First-principles data

Calculations on the (21-31) surface of Zn2SiO4 (R-3) with r2SCAN yield a surface energy of 1.1 J/m².